First-principles data

1. a-InGaZnO (In:Ga:Zn = 1:2:1), Ga atom (neighbours O at 1.84, 1.85, 1.87 and 1.90 Å; nearest metal Ga at 2.80 Å; 1.93 Å from the defect) at an O vacancy (charge +2; the missing O was bonded to 2 Ga and 1 Zn; nearest metals Ga at 1.9 Å, Zn at 2.3 Å, Ga at 2.6 Å, Zn at 3.2 Å and Zn at 3.2 Å): r2SCAN ΔSCF (remark: not checked against measurements; a learned potential made the glass; without the cell's charged background, about 0.2 eV higher per unit of positive charge) core-level Ga 2p binding-energy shift (relative to its element's mean in the defect-free film) 0.80 eV
2. Si0.5Ge0.5(100)-(2×1), with one Cl on each dimer atom, surface Si atom (bonded to Cl, Si and 2 Ge, and to N of the adsorbate; 1.7 Å below the adsorbate-free surface's top heavy atom) beside intact adsorbed Hf(NMe2)4, coverage 0.82 per nm²: HSE06 ΔSCF on r2SCAN+rVV10 geometries (remark: its lab check passed, but had no case like this; one random arrangement of the alloy; at best metastable, as a reacted form is lower; less sure, as electrons probably drifted into a level that the hole pulls down) core-level Si 2p3/2 binding energy (from the vacuum level of the adsorbate-free surface, calibrated to one measured line) 106.73 eV, core-level Si 2p3/2 binding-energy shift (relative to the substrate's own line) 1.30 eV
3. one In atom filling a single Si vacancy 5.0 Å beneath the Si/Ti-terminated (210) facet of TiSi, lattice parameters b < c < a: r2SCAN+rVV10 on rescaled rev-vdW-DF2 geometries (remark: the same calculation in rev-vdW-DF2 missed its lab check on pure metals) substitution energy (In taken from gaseous InH3 minus 3/2 H2, Si returned to solid Si) 0.24 eV
4. adsorbate-free Si(001)-(2×1), reaction SiH2Br2(g) → SiH2Br* + Br* (dissociative adsorption; the two halves go to the two atoms of one dimer) at whichever two nearby dimer atoms give the lowest path (bare Si and bare Si), 2.36 nm² supercell: RPBE//r2SCAN+rVV10 (remark: not checked against measurements) adsorption energy before reaction (negative if bound) 0.19 eV